Computed values

Calculations on the reaction Hf(NEtMe)4 → HfC12H32N4(H)* (in which the surface's O-H bond parts, with what it took from the surface in brackets; Hf(NEtMe)4 = tetrakis(ethylmethylamido)hafnium) at a full inhibitor layer of aniline (bound by aniline + OH* → C6H6N* + H2O; 4.2 per nm²) on OH-terminated amorphous HfO2 (6.7 OH nm⁻²) (10 Pa gas pressure, 1.19 nm² cell) with transition-state theory on optB88-vdW//r²SCAN+rVV10 (remark: not checked against measurements; a product has no bond to the surface, and might desorb; a surface atom is drawn up, over an unknown barrier; an unconfirmed saddle; crowded by its periodic images; one patch of a glass that a learned potential made; the product can fall back, so it assumes a further step that takes 1 s; with estimated vibrations) yield a log10 of net reaction events per site per second at 150 °C, disregarding competing reactions of -25.3, a log10 of net reaction events per site per second at 250 °C, disregarding competing reactions of -24.0 and a log10 of net reaction events per site per second at 350 °C, disregarding competing reactions of -23.1.